First-principles data

The reaction O-H* + SiMe3(NMe2) → O-SiMe3* + HNMe2 (first ligand exchange) on hydroxylated wurtzite ZnO(0001), with 5.6 bridging OH per nm² (1.08 nm² cell) was studied in RPBE//r²SCAN+rVV10 (remark: r2SCAN+rVV10 missed its lab check on barriers; a higher saddle may lie on the way; the polar slab has an unscreened field), where its transition state energy with respect to the isolated reactants equals 1.43 eV and its Ea,rev (from adsorbed products) equals 1.75 eV. 2H-MoS2:Ta (P63/mmc, [Ta] = 7.7×10²⁰ cm⁻³, 4.17% of Mo sites) (periodically doped bulk layered solid, neutral dopants, cell held at the pristine r2SCAN+rVV10 size and shape, no spin-orbit interaction) was studied in LAK on r²SCAN+rVV10 geometries (remark: the same calculation in HSE06 missed its lab check), where its calculated change in the gap between the host-like VBM and CBM on doping equals -0.044 eV. Within LAK, orthorhombic tricopper germanide (r2SCAN-optimized geometry with lattice parameters a < c < b) is found to have a Sharvin conductance per unit area through the (111) plane of 0.796 ×10¹⁵ S/m². the dissociative (e,2e) reaction of gas-phase SbFCl2 leading to neutral SbCl2 and the F⁺ ion was studied in B2GP-PLYP-D3(BJ)//ωB97X-D3(BJ) (remark: not checked against measurements), where its minimum energy thermochemically required for the reaction at 0 K equals 21.96 eV.